DFT results

formula  symmetry  case  method  electronic density of states near the Fermi level (within about 0.2 eV) [states/eV per atom]
SbSO  I4/mmm  +2% uniaxial strain along [110]  LDA  0.125